Computed values

At the r²SCAN level, the 36 Ga atoms in amorphous In-Ga-Zn oxide (In:Ga:Zn = 2:3:1) (defect-free, quenched sample 7) (remark: not checked against measurements; a learned potential made the glass) shows an average initial-state Ga 1s binding energy shift of the 28 atoms coordinated by 4 O, relative to the average over all Ga atoms of -0.01 eV and an average initial-state Ga 1s binding energy shift of the 8 atoms coordinated by 5 O, relative to the average over all Ga atoms of 0.03 eV.

At the r²SCAN level, the 14 Ga atoms in amorphous mixed oxide of indium, gallium and zinc in the atomic proportions 3:1:1 (sample 7, generated by quenching, no defect introduced) (remark: not checked against measurements; a learned potential made the glass) shows an average initial-state Ga 1s binding energy shift of the 6 atoms coordinated by 4 O, relative to the average over all Ga atoms of 0.10 eV and an average initial-state Ga 1s binding energy shift of the 8 atoms coordinated by 5 O, relative to the average over all Ga atoms of -0.07 eV.